half-Heusler HfNiSi
functional: GGA-PBEsol
incompressibility: 172 GPa